a-SiO2 with 4.1 F atoms/nm², etch step (*O)SiF3 + HF(g) + NH3(g) → *OH + NH3(g) + SiF4(g) (HF breaking the last Si-O back bond, with NH3 as the proton's relay; once the site has reacted with 2 HF), at the Si that starts bonded to F at 1.56, F at 1.57, F at 1.57 and O at 1.60 Å, whose 1.60 Å bond breaks, 1.45 nm² cell by HSE06-D3(BJ)//r2SCAN+rVV10 with a CCSD(T) cluster correction (remark: not checked against measurements; one patch of a glass that a learned potential made; one site of one small amorphous model; the surface is metastable, as it has a lower form) => reaction energy from separated reactants to separated products 0.01 eV, ΔE (separated reactants → adsorbed products) -0.66 eV, desorption energy E_des of both gas-phase products 0.67 eV
bare NiO(100), etch step CF3I(g) → CF3 (near the surface, with no covalent bond to it) + I (on 2 Ni) (CF3I breaking its C-I bond), 1.38 nm² cell by r2SCAN+rVV10 (remark: not checked against measurements; no Hubbard U; the product is barely a minimum) => reaction energy ΔEr from the isolated reactants to the product 0.38 eV
Hf(NH2)Cl(ad) → Hf(HCl)(NH)(ad) on HfN(100) (Hf/N-terminated) by rev-vdW-DF2 (remark: this method puts whole depositions too far uphill) => energy of reaction with all species adsorbed separately 3.35 eV
CH3NH2* splitting into CH3* and NH2* on the (110) facet of D0₂₃-ZrAl3, Al-terminated by r2SCAN+rVV10//rev-vdW-DF2 (remark: not checked against measurements) => energy of reaction with all species adsorbed separately -1.21 eV
surface reaction CH3C(C)NCCH2* → CH3CC* + CH2CN* on η2 CuAl(001) (Al/Cu termination, b < c < a setting) by optB88-vdW//rev-vdW-DF2 (remark: not checked against measurements) => energy of reaction with all species adsorbed separately -0.02 eV
surface step MoF5* + SiI3* → MoF4* + SiFI3* at Si-terminated MoSi2(10-11) in its hexagonal phase by rev-vdW-DF2 (remark: this method puts whole depositions too far uphill; the surface itself rearranges; an adsorbate has partly split) => energy of reaction with all species adsorbed separately 0.39 eV
organosilicate glass (SiCOH) with CH2 as a quarter of its bridges (modelled as Si32C16O48H32), reaction Si-O + H2S → Si-SH + H-O of one molecule with one Si-O bond, mean over 3 typical bonds by rev-vdW-DF2 on r2SCAN+rVV10 geometries (remark: the same calculation in r2SCAN+rVV10 missed its lab check on reaction energies; the glass is a bond-switching model; at some sites the attacked bond doesn't fully break) => ΔrE relative to the infinitely separated molecule and glass, negative if exoergic 1.57 eV
otherwise clean GaN(10-10) surface, reaction GaCl3(g) + NH2* → NH(GaCl2)* + HCl(g) (exchange with a surface group; the two bonds swap partners) at a surface Ga atom, a neighbouring N bears H, 1.32 nm² cell by HSE06-D3(BJ)//r2SCAN+rVV10 (remark: not checked against measurements; other bonds change too) => reaction energy from separated reactants to separated products -1.13 eV